Calculated properties

With DFT-LDA, we obtain for Pb2SSe (P4/mmm) (+2.4% biaxial strain in the (110) plane, other dimensions held) an energy relative to the unstrained cell of 14.41 meV/atom and a mean in-plane stress, positive in tension of 3.509 GPa.